DFT (r2SCAN) gives an isolated 1.09 nm thick (110) slab of Ir (iridium) (Fm-3m, #225) (slab of 8 atomic layers, ordered H adlayer (9.5 atoms/nm²) on the top surface, 300 K, transport along [001]) (remark: not checked against measurements) a Sharvin conductance per width G_Sh/W at a Fermi-level offset of -0.2 eV of 13.8 G₀/nm, a Sharvin conductance per width G_Sh/W at a Fermi-level offset of -0.1 eV of 15.5 G₀/nm, a Sharvin conductance per width G_Sh/W at a Fermi-level offset of +0.1 eV of 13.3 G₀/nm and a Sharvin conductance per width G_Sh/W at a Fermi-level offset of +0.2 eV of 14.6 G₀/nm. RPBE on rescaled r2SCAN geometries predicts that a free-standing 1.87 nm thick (101) film of CuAl2 (I4/mcm) (30 atomic layers, both faces Al-terminated and cut 0.34 Å above the next Cu layer, 300 K, current along [010]) (remark: not checked against measurements) has a ballistic conductance per unit width G/W of 14.8 G₀/nm, an area-specific ballistic conductance G_bal/A of 0.602 ×10¹⁵ S/m², a ratio of ballistic conductance per cross-sectional area to that of the bulk of 0.639 and a ratio of electrical conductivity to that of the bulk for a common constant relaxation time of 0.403. PBEsol on rescaled r2SCAN geometries gives a free-standing 1.46 nm thick (100) film of PtAl (P213) (12 atomic layers, both faces Al/Pt-terminated and cut 0.92 Å above the next Al/Pt layer, 300 K, current along the more conductive in-plane <100> axis) (remark: not checked against measurements) a ballistic conductance per unit width G/W of 5.00 G₀/nm, an area-specific ballistic conductance G_bal/A of 0.265 ×10¹⁵ S/m², a ratio of ballistic conductance per cross-sectional area to that of the bulk of 1.27 and a ratio of electrical conductivity to that of the bulk for a common constant relaxation time of 1.15. RPBE on rescaled PBEsol geometries gives an isolated 1.22 nm thick (111) slab of CoAl (cobalt aluminide) (Pm-3m, #221) (conduction along [1-21] at 300 K, 15 layers of atoms, each face ending in aluminum) (remark: not checked against measurements) a Sharvin conductance per width G_Sh/W at a Fermi-level offset of -0.2 eV of 9.63 G₀/nm, a Sharvin conductance per width G_Sh/W at a Fermi-level offset of -0.1 eV of 10.1 G₀/nm, a Sharvin conductance per width G_Sh/W at a Fermi-level offset of +0.1 eV of 7.55 G₀/nm and a Sharvin conductance per width G_Sh/W at a Fermi-level offset of +0.2 eV of 7.01 G₀/nm. PBEsol on rescaled r2SCAN geometries predicts that an isolated 0.24 nm thick (111) slab of Al3Sc (scandium trialuminide) (Pm-3m, #221) (1 atom thick, at 300 K, current in the [1-21] direction) (remark: not checked against measurements) has a Sharvin conductance per width G_Sh/W at a Fermi-level offset of -0.2 eV of 3.62 G₀/nm, a Sharvin conductance per width G_Sh/W at a Fermi-level offset of -0.1 eV of 3.11 G₀/nm, a Sharvin conductance per width G_Sh/W at a Fermi-level offset of +0.1 eV of 1.69 G₀/nm and a Sharvin conductance per width G_Sh/W at a Fermi-level offset of +0.2 eV of 1.71 G₀/nm. DFT (r2SCAN) gives an isolated 1.07 nm thick (111) slab of NiAl (nickel monoaluminide) (Pm-3m, #221) (thickness 13 atomic layers, two Al-terminated surfaces, plus an ordered top-side O adlayer, areal density 7.1 at./nm², T = 300 K, I ∥ [10-1]) (remark: not checked against measurements) a ballistic conductance per unit width G/W of 7.40 G₀/nm, an area-specific ballistic conductance G_bal/A of 0.534 ×10¹⁵ S/m², a ratio of ballistic conductance per cross-sectional area to that of the bulk of 0.520, a ratio of electrical conductivity to that of the bulk for a common constant relaxation time of 0.477 and a ballistic conductance relative to the clean film along the same crystal direction of 0.785. RPBE on rescaled r2SCAN geometries predicts that an isolated 1.19 nm thick (111) slab of Au (gold) (Fm-3m, #225) ([10-1] transport, 5 ML slab, 300 K) (remark: not checked against measurements) has a ballistic conductance per unit width G/W of 14.1 G₀/nm, an area-specific ballistic conductance G_bal/A of 0.900 ×10¹⁵ S/m², a ratio of ballistic conductance per cross-sectional area to that of the bulk of 1.03 and a ratio of electrical conductivity to that of the bulk for a common constant relaxation time of 0.998. DFT (r2SCAN) predicts that an isolated 0.62 nm thick (001) slab of Ru2Si (Pnma, #62) (10-atomic-layer slab, both surfaces Si-terminated, unrelaxed spacing of 0.24 Å to the subsurface Ru layer, T = 300 K, transport along [100]) (remark: not checked against measurements) has a ballistic conductance per unit width G/W of 4.93 G₀/nm, an area-specific ballistic conductance G_bal/A of 0.620 ×10¹⁵ S/m², a ratio of ballistic conductance per cross-sectional area to that of the bulk of 1.24 and a ratio of electrical conductivity to that of the bulk for a common constant relaxation time of 1.69. RPBE on rescaled r2SCAN geometries gives a free-standing 1.05 nm thick (110) film of RhAl (Pm-3m) (5 atomic layers, 300 K, current along [001]) (remark: not checked against measurements) a Sharvin conductance per width G_Sh/W at a Fermi-level offset of -0.2 eV of 8.94 G₀/nm, a Sharvin conductance per width G_Sh/W at a Fermi-level offset of -0.1 eV of 8.75 G₀/nm, a Sharvin conductance per width G_Sh/W at a Fermi-level offset of +0.1 eV of 9.08 G₀/nm and a Sharvin conductance per width G_Sh/W at a Fermi-level offset of +0.2 eV of 9.13 G₀/nm. RPBE on rescaled r2SCAN geometries predicts that an isolated 1.05 nm thick (110) slab of RuAl (ruthenium aluminide) (Pm-3m, #221) ([001] transport, 5 ML slab, 300 K) (remark: not checked against measurements; functionals differ widely on its moments) has a Sharvin conductance per width G_Sh/W at a Fermi-level offset of -0.2 eV of 16.8 G₀/nm, a Sharvin conductance per width G_Sh/W at a Fermi-level offset of -0.1 eV of 16.4 G₀/nm, a Sharvin conductance per width G_Sh/W at a Fermi-level offset of +0.1 eV of 14.7 G₀/nm and a Sharvin conductance per width G_Sh/W at a Fermi-level offset of +0.2 eV of 12.7 G₀/nm. RPBE on rescaled r2SCAN geometries predicts that an isolated 1.07 nm thick (0001) slab of Ru (ruthenium) (P63/mmc, #194) (slab of 5 atomic layers, ordered O adlayer (7.9 atoms/nm²) on the top surface, 300 K, transport along [11-20]) (remark: not checked against measurements) has a Sharvin conductance per width G_Sh/W at a Fermi-level offset of -0.2 eV of 16.5 G₀/nm, a Sharvin conductance per width G_Sh/W at a Fermi-level offset of -0.1 eV of 16.2 G₀/nm, a Sharvin conductance per width G_Sh/W at a Fermi-level offset of +0.1 eV of 18.6 G₀/nm and a Sharvin conductance per width G_Sh/W at a Fermi-level offset of +0.2 eV of 19.2 G₀/nm. RPBE on rescaled r2SCAN geometries predicts that an isolated 0.51 nm thick (110) slab of Cu (copper) (Fm-3m, #225) ([1-10] transport, 4 ML slab, 300 K) (remark: not checked against measurements) has a Sharvin conductance per width G_Sh/W at a Fermi-level offset of -0.2 eV of 8.06 G₀/nm, a Sharvin conductance per width G_Sh/W at a Fermi-level offset of -0.1 eV of 8.35 G₀/nm, a Sharvin conductance per width G_Sh/W at a Fermi-level offset of +0.1 eV of 8.81 G₀/nm and a Sharvin conductance per width G_Sh/W at a Fermi-level offset of +0.2 eV of 9.02 G₀/nm. RPBE on rescaled r2SCAN geometries gives an isolated 0.59 nm thick (101) slab of MoSi2 (molybdenum disilicide) (I4/mmm, #139) (6 atomic layers, Si termination top and bottom, bulk-truncated d_12(Si–Mo) = 0.99 Å, ordered H adatoms (7.4 nm⁻²) on the top face only, 300 K, I ∥ [010]) (remark: not checked against measurements) a Sharvin conductance per width G_Sh/W at a Fermi-level offset of -0.2 eV of 3.20 G₀/nm, a Sharvin conductance per width G_Sh/W at a Fermi-level offset of -0.1 eV of 3.07 G₀/nm, a Sharvin conductance per width G_Sh/W at a Fermi-level offset of +0.1 eV of 3.66 G₀/nm and a Sharvin conductance per width G_Sh/W at a Fermi-level offset of +0.2 eV of 3.07 G₀/nm. RPBE on rescaled r2SCAN geometries predicts that an isolated 0.56 nm thick (10-10) slab of MoP (molybdenum phosphide) (P-6m2, #187) ([1-210] transport at 300 K, 4 atomic planes, top and bottom surfaces differ, upper one terminated by P) (remark: not checked against measurements) has a Sharvin conductance per width G_Sh/W at a Fermi-level offset of -0.2 eV of 4.36 G₀/nm, a Sharvin conductance per width G_Sh/W at a Fermi-level offset of -0.1 eV of 3.83 G₀/nm, a Sharvin conductance per width G_Sh/W at a Fermi-level offset of +0.1 eV of 3.84 G₀/nm and a Sharvin conductance per width G_Sh/W at a Fermi-level offset of +0.2 eV of 4.33 G₀/nm. PBEsol + non-self-consistent spin-orbit coupling predicts that a free-standing 1.76 nm thick (100) film of Pt (Fm-3m) (9 atomic layers, 300 K, current along [011]) (remark: not checked against measurements) has a ballistic conductance per unit width G/W of 30.9 G₀/nm, an area-specific ballistic conductance G_bal/A of 1.36 ×10¹⁵ S/m², a ratio of ballistic conductance per cross-sectional area to that of the bulk of 0.769 and a ratio of electrical conductivity to that of the bulk for a common constant relaxation time of 0.561. DFT (r2SCAN) predicts that an isolated 0.67 nm thick (110) slab of Rh (rhodium) (Fm-3m, #225) (slab of 5 atomic layers, ordered O adlayer (9.8 atoms/nm²) on the top surface, 300 K, transport along [001]) (remark: not checked against measurements; magnetic here, unlike the bulk, perhaps spuriously; functionals differ widely on its moments) has a ballistic conductance per unit width G/W of 6.82 G₀/nm, an area-specific ballistic conductance G_bal/A of 0.785 ×10¹⁵ S/m², a ratio of ballistic conductance per cross-sectional area to that of the bulk of 0.330, a ratio of electrical conductivity to that of the bulk for a common constant relaxation time of 0.117, a G↑/(G↑ + G↓) in the ballistic limit (↑ = majority spin) of 49 % and a ballistic conductance relative to the clean film along the same crystal direction of 0.505. PBEsol on rescaled r2SCAN geometries gives a free-standing 2.34 nm thick (001) film of TiSi2 (Fddd) (with a the shortest axis and c the longest, 11 atomic layers, 300 K, current along [100]) (remark: not checked against measurements) a Sharvin conductance per width G_Sh/W at a Fermi-level offset of -0.2 eV of 17.8 G₀/nm, a Sharvin conductance per width G_Sh/W at a Fermi-level offset of -0.1 eV of 16.2 G₀/nm, a Sharvin conductance per width G_Sh/W at a Fermi-level offset of +0.1 eV of 15.5 G₀/nm and a Sharvin conductance per width G_Sh/W at a Fermi-level offset of +0.2 eV of 17.0 G₀/nm. RPBE on rescaled r2SCAN geometries gives an isolated 1.82 nm thick (111) slab of Mo (molybdenum) (Im-3m, #229) ([10-1] transport, 20 ML slab, 300 K) (remark: not checked against measurements) a Sharvin conductance per width G_Sh/W at a Fermi-level offset of -0.2 eV of 12.8 G₀/nm, a Sharvin conductance per width G_Sh/W at a Fermi-level offset of -0.1 eV of 10.1 G₀/nm, a Sharvin conductance per width G_Sh/W at a Fermi-level offset of +0.1 eV of 9.89 G₀/nm and a Sharvin conductance per width G_Sh/W at a Fermi-level offset of +0.2 eV of 11.8 G₀/nm. r2SCAN on rescaled PBEsol geometries predicts that an isolated 1.4 nm thick (111) slab of Co (cobalt) (Fm-3m, #225) ([10-1] transport, 7 ML slab, 300 K) (remark: not checked against measurements) has a ballistic conductance per unit width G/W of 21.1 G₀/nm, an area-specific ballistic conductance G_bal/A of 1.15 ×10¹⁵ S/m², a ratio of ballistic conductance per cross-sectional area to that of the bulk of 0.885, a ratio of electrical conductivity to that of the bulk for a common constant relaxation time of 0.864 and a G↑/(G↑ + G↓) in the ballistic limit (↑ = majority spin) of 50 %. PBEsol on rescaled r2SCAN geometries predicts that an isolated 1.83 nm thick (111) slab of W (tungsten) (Im-3m, #229) ([10-1] transport, 20 ML slab, 300 K) (remark: not checked against measurements) has a ballistic conductance per unit width G/W of 9.73 G₀/nm, an area-specific ballistic conductance G_bal/A of 0.414 ×10¹⁵ S/m², a ratio of ballistic conductance per cross-sectional area to that of the bulk of 0.456 and a ratio of electrical conductivity to that of the bulk for a common constant relaxation time of 0.223. PBEsol on rescaled r2SCAN geometries gives a free-standing 0.92 nm thick (111) film of TiAl (P4/mmm) (indices of the four-atom cell, 4 atomic layers, 300 K, current along [1-10]) (remark: not checked against measurements; functionals differ widely on its moments) a Sharvin conductance per width G_Sh/W at a Fermi-level offset of -0.2 eV of 8.65 G₀/nm, a Sharvin conductance per width G_Sh/W at a Fermi-level offset of -0.1 eV of 8.45 G₀/nm, a Sharvin conductance per width G_Sh/W at a Fermi-level offset of +0.1 eV of 7.02 G₀/nm and a Sharvin conductance per width G_Sh/W at a Fermi-level offset of +0.2 eV of 6.94 G₀/nm. DFT (r2SCAN) gives an isolated 0.59 nm thick (001) slab of NbAs (niobium arsenide) (I41md, #109) (4 atomic layers thick, inequivalent surfaces, Nb-terminated top covered by an ordered oxygen overlayer at 8.3 atoms nm⁻², T = 300 K, current ∥ the less conductive in-plane ⟨100⟩ axis) (remark: not checked against measurements) a Sharvin conductance per width G_Sh/W at a Fermi-level offset of -0.2 eV of 2.76 G₀/nm, a Sharvin conductance per width G_Sh/W at a Fermi-level offset of -0.1 eV of 2.74 G₀/nm, a Sharvin conductance per width G_Sh/W at a Fermi-level offset of +0.1 eV of 2.92 G₀/nm and a Sharvin conductance per width G_Sh/W at a Fermi-level offset of +0.2 eV of 3.08 G₀/nm. PBEsol + non-self-consistent spin-orbit coupling on rescaled r2SCAN geometries predicts that an isolated 0.66 nm thick (100) slab of TaP (tantalum phosphide) (I41md, #109) ([010] transport, 4 ML slab, 300 K) (remark: not checked against measurements) has a ballistic conductance per unit width G/W of 3.12 G₀/nm, an area-specific ballistic conductance G_bal/A of 0.366 ×10¹⁵ S/m², a ratio of ballistic conductance per cross-sectional area to that of the bulk of 10.2 and a ratio of electrical conductivity to that of the bulk for a common constant relaxation time of 6.72. PBEsol on rescaled r2SCAN geometries gives a free-standing 0.88 nm thick (0001) film of NbSi2 (P6222) (4 atomic layers, 300 K, current along [11-20]) (remark: not checked against measurements) a Sharvin conductance per width G_Sh/W at a Fermi-level offset of -0.2 eV of 6.11 G₀/nm, a Sharvin conductance per width G_Sh/W at a Fermi-level offset of -0.1 eV of 7.09 G₀/nm, a Sharvin conductance per width G_Sh/W at a Fermi-level offset of +0.1 eV of 6.97 G₀/nm and a Sharvin conductance per width G_Sh/W at a Fermi-level offset of +0.2 eV of 5.99 G₀/nm. RPBE on rescaled r2SCAN geometries gives an isolated 1.38 nm thick (111) slab of Al (aluminum) (Fm-3m, #225) ([1-21] transport, 6 ML slab, 300 K) (remark: not checked against measurements) a ballistic conductance per unit width G/W of 25.1 G₀/nm, an area-specific ballistic conductance G_bal/A of 1.38 ×10¹⁵ S/m², a ratio of ballistic conductance per cross-sectional area to that of the bulk of 0.934 and a ratio of electrical conductivity to that of the bulk for a common constant relaxation time of 0.778. DFT (r2SCAN) predicts that an isolated 1.9 nm thick (111) slab of Ag (silver) (Fm-3m, #225) ([1-21] transport, 8 ML slab, 300 K) (remark: not checked against measurements) has a Sharvin conductance per width G_Sh/W at a Fermi-level offset of -0.2 eV of 20.4 G₀/nm, a Sharvin conductance per width G_Sh/W at a Fermi-level offset of -0.1 eV of 20.6 G₀/nm, a Sharvin conductance per width G_Sh/W at a Fermi-level offset of +0.1 eV of 21.0 G₀/nm and a Sharvin conductance per width G_Sh/W at a Fermi-level offset of +0.2 eV of 21.3 G₀/nm. PBEsol on rescaled r2SCAN geometries gives a free-standing 1.34 nm thick (010) film of NiSi (Pnma) (8 atomic layers, 300 K, current along [001]) (remark: not checked against measurements) a Sharvin conductance per width G_Sh/W at a Fermi-level offset of -0.2 eV of 6.67 G₀/nm, a Sharvin conductance per width G_Sh/W at a Fermi-level offset of -0.1 eV of 8.19 G₀/nm, a Sharvin conductance per width G_Sh/W at a Fermi-level offset of +0.1 eV of 7.90 G₀/nm and a Sharvin conductance per width G_Sh/W at a Fermi-level offset of +0.2 eV of 7.86 G₀/nm. DFT (r2SCAN) gives a free-standing 1.24 nm thick (100) film of CoSi2 (Fm-3m) (9 atomic layers, both faces Si-terminated, with 7.1 Cl atoms/nm² adsorbed in an ordered layer on the top face, 300 K, current along [001]) (remark: not checked against measurements) a Sharvin conductance per width G_Sh/W at a Fermi-level offset of -0.2 eV of 12.7 G₀/nm, a Sharvin conductance per width G_Sh/W at a Fermi-level offset of -0.1 eV of 12.2 G₀/nm, a Sharvin conductance per width G_Sh/W at a Fermi-level offset of +0.1 eV of 12.1 G₀/nm and a Sharvin conductance per width G_Sh/W at a Fermi-level offset of +0.2 eV of 11.0 G₀/nm. PBEsol + non-self-consistent spin-orbit coupling on rescaled r2SCAN geometries predicts that a free-standing 0.65 nm thick (0001) film of Os (P63/mmc) (3 atomic layers, 300 K, current along [11-20]) (remark: not checked against measurements) has a Sharvin conductance per width G_Sh/W at a Fermi-level offset of -0.2 eV of 9.84 G₀/nm, a Sharvin conductance per width G_Sh/W at a Fermi-level offset of -0.1 eV of 11.3 G₀/nm, a Sharvin conductance per width G_Sh/W at a Fermi-level offset of +0.1 eV of 12.4 G₀/nm and a Sharvin conductance per width G_Sh/W at a Fermi-level offset of +0.2 eV of 12.5 G₀/nm. PBEsol on rescaled r2SCAN geometries gives an isolated 1.76 nm thick (11-20) slab of TaN (tantalum nitride) (P-6m2, #187) ([0001] transport, 12 ML slab, 300 K) (remark: not checked against measurements) a ballistic conductance per unit width G/W of 6.77 G₀/nm, an area-specific ballistic conductance G_bal/A of 0.299 ×10¹⁵ S/m², a ratio of ballistic conductance per cross-sectional area to that of the bulk of 9.36, a ratio of electrical conductivity to that of the bulk for a common constant relaxation time of 8.76 and a G↑/(G↑ + G↓) in the ballistic limit (↑ = majority spin) of 58 %. PBEsol on rescaled r2SCAN geometries gives an isolated 1.08 nm thick (111) slab of RhSi (rhodium silicide) (P213, #198) ([10-1] transport at 300 K, 16 atomic planes, top and bottom surfaces differ, upper one terminated by Rh and cut 0.81 Å above the nearest underlying Si plane) (remark: not checked against measurements) a Sharvin conductance per width G_Sh/W at a Fermi-level offset of -0.2 eV of 2.75 G₀/nm, a Sharvin conductance per width G_Sh/W at a Fermi-level offset of -0.1 eV of 3.31 G₀/nm, a Sharvin conductance per width G_Sh/W at a Fermi-level offset of +0.1 eV of 1.83 G₀/nm and a Sharvin conductance per width G_Sh/W at a Fermi-level offset of +0.2 eV of 1.24 G₀/nm. RPBE on rescaled r2SCAN geometries gives an isolated 1.27 nm thick (111) slab of CoSi (cobalt monosilicide) (P213, #198) ([1-21] transport at 300 K, 20 atomic planes, top and bottom surfaces differ, upper one terminated by Co and cut 0.71 Å above the nearest underlying Si plane) (remark: not checked against measurements; functionals differ widely on its moments) a ballistic conductance per unit width G/W of 2.51 G₀/nm, an area-specific ballistic conductance G_bal/A of 0.151 ×10¹⁵ S/m², a ratio of ballistic conductance per cross-sectional area to that of the bulk of 1.99, a ratio of electrical conductivity to that of the bulk for a common constant relaxation time of 1.39 and a G↑/(G↑ + G↓) in the ballistic limit (↑ = majority spin) of 33 %.